Computed values

When NiAs-type TiSe is calculated with DFT (PBEsol), the density of states within about 0.4 eV of the Fermi level is 0.608 states/eV per atom. When the neutral Ge vacancy (V_Ge) (5-fold site) in LaIr₂Ge₂ (lanthanum iridium germanide) (#129) (cell size N_atoms = 30) is calculated with HISS, the density of states within about 0.4 eV of the Fermi level is 0.393 states/eV per atom. When Ag at the Cu position (Ag_Cu) (site 3 of 5) in Pt-Cu compound Pt₇Cu₅ (#99) (10% Ag-doped) is calculated with DFT (PBEsol), the density of states within about 0.4 eV of the Fermi level is 1.020 states/eV per atom. When Nb at the Cu position (Nb_Cu) in C16 Al₂Cu (25% Nb-doped) is calculated with HSE06 hybrid DFT, the density of states within about 0.4 eV of the Fermi level is 0.328 states/eV per atom. We ran r2SCAN meta-GGA on Ta at the Hf position (Ta_Hf) in Hf₃Zn₃N (hafnium zinc nitride) (#227) (1 out of 12) and found that its density of states within about 0.4 eV of the Fermi level is 0.532 states/eV per atom. When Ru₂GaP (ruthenium gallium phosphide) (#123) is calculated with r2SCAN meta-GGA, the density of states within about 0.4 eV of the Fermi level is 0.238 states/eV per atom. We ran DFT (PBEsol) on Zr substituting for Nb in SrNbIr (P4/nmm) (1 in 8) and found that its density of states within about 0.4 eV of the Fermi level is 0.822 states/eV per atom. We ran HSE06 hybrid DFT on the neutral Nb vacancy (V_Nb) (site 1 of 2) in Sr₄Nb₃O₁₀ (strontium niobium oxide) (#139) (cell size N_atoms = 34) and found that its density of states within about 0.4 eV of the Fermi level is 0.037 states/eV per atom. We ran vdW-DF3-opt2 on the Sr-Ir-Au-In compound Sr₂IrAuIn₄ (#38) and found that its density of states within about 0.4 eV of the Fermi level is 0.484 states/eV per atom. We ran r2SCAN-L on ScAgZn4 (P63mc) and found that its density of states within about 0.4 eV of the Fermi level is 0.509 states/eV per atom. When the Ru-Co-Ni-Al compound RuCo₂NiAl₄ (#123) is calculated with MVS, the density of states within about 0.4 eV of the Fermi level is 0.470 states/eV per atom, the spin polarisation near the Fermi level is -6.79 % and the largest spin moment on one atom is 0.383 μB. When the Fe-Pt-Ni compound Fe₂Pt₂Ni₃ (#12) is calculated with v2-sregTM, the density of states within about 0.4 eV of the Fermi level is 0.992 states/eV per atom, the spin polarisation near the Fermi level is -63.01 % and the largest spin moment on one atom is 2.818 μB.